Simulation summary

| Formula | Space group | System | Theory | Volume [A^3/atom] |
|---|---|---|---|---|
| Ga4CN2O | No. 121 | - | r2SCAN+D4 | 11.6 |
| Be4Se3O | No. 215 | - | DFT (LDA) | 13.6 |
| ZnBeS2 | No. 115 | biaxial ε_∥ = -3%, (001) plane | PET-OMat-S (machine-learned potential) | 16.6 |
| InPtZrLi | No. 216 | biaxial ε_∥ = +1%, (001) plane | DFT (r2SCAN) | 17.4 |
| Ga2CoY | No. 63 | - | DFT-PBEsol | 16.7 |
| ordered SnTe0.25Se0.25S1.5 | No. 160 | - | DFT (r2SCAN) | 25.5 |
| YCaKF6 | No. 174 | - | mBEEF | 13.6 |
| Pt2ScLa | No. 38 | - | HISS | 22.0 |
| Hf2NbCN2 | I4mm | - | DFT-PBEsol | 11.4 |
| AgCaO2 | No. 12 | - | vdW-DF3-opt1 | 13.2 |
| ordered Cd0.75Zn0.25Se | No. 160 | under 3 GPa pressure | hybrid DFT (HSE06) | 26.1 |
| BeCdZnMgSe4 | No. 82 | - | DFT (r2SCAN) | 23.3 |
| ZnPb2SnTe4 | P2/m | - | hybrid DFT (HSE06) | 31.0 |
| CaNaCs2F6 | No. 225 | under 6 GPa pressure | vdW-DF2 | 17.1 |
| SnCaS2 | No. 123 | - | BEEF-vdW | 24.8 |
| Al4Cu2CoIr | No. 35 | - | mBEEF | 12.6 |